{"formula": "the aqueous equilibrium [Cu(H2O)6]²⁺ + P2O7⁴⁻ ⇌ [Cu(P2O7)(H2O)3]²⁻ + 3 H2O", "case": "ligand, in any protonation state: pyrophosphate", "xc": "ωB97M-V/SMD//B3LYP-D4 with 12 explicit outer waters", "remark": "this method missed its lab check; the method's mean absolute error on like measurements is 1.8 log units", "log10 of the binding constant at 25 °C": 14.8, "standard Gibbs energy of reaction at 25 °C [kJ/mol]": -84.4}